First-principles data

Crystal  Space group  Case  Theory  Seebeck coefficient at 300 K and an electron concentration of 10¹⁹ cm⁻³ in the constant relaxation time approximation [μV K⁻¹]  Electron inertial (conductivity) effective mass at 300 K for n = 10¹⁹ cm⁻³ [m0]  Complexity factor at 300 K under 10¹⁹ cm⁻³ electron doping  Power factor S²σ at optimal electron doping at 300 K for a relaxation time of 10 fs [μW/(cm K²)]  Maximum n-type power factor along the best axis at 300 K (τ = 10 fs) [μW/(cm K²)]  Thermoelectric power factor (PF) anisotropy ratio, best/worst axis, with electron doping optimized for the best axis (T = 300 K)
chalcopyrite CuBS$_{2}$  -  temperature: 300, bands: hse06, doping: 19  Boltzmann transport at a constant relaxation time (r2SCAN's bands fitted to HSE06's, with spin-orbit coupling)  -192  0.42  1.0  2.7  3.0  1.4
ilmenite-type CuVO$_{3}$  R$\bar{3}$, no. 148  temperature: 300, bands: hse06, doping: 19  Boltzmann transport at a constant relaxation time (r2SCAN's bands fitted to HSE06's, with spin-orbit coupling)  -544  2.26  5.3  29.7  38.1  3.0
wurtzite-stannite CZSiS  -  temperature: 300, bands: hse06, doping: 19  Boltzmann transport at a constant relaxation time (r2SCAN's bands fitted to HSE06's, with spin-orbit coupling)  -146  0.28  0.9  2.1  3.1  2.1
CuSbS  Pnma  temperature: 300, bands: hse06, doping: 19  Boltzmann transport at a constant relaxation time (r2SCAN's bands fitted to HSE06's, with spin-orbit coupling)  -304  0.41  4.1  11.0  21.1  6.5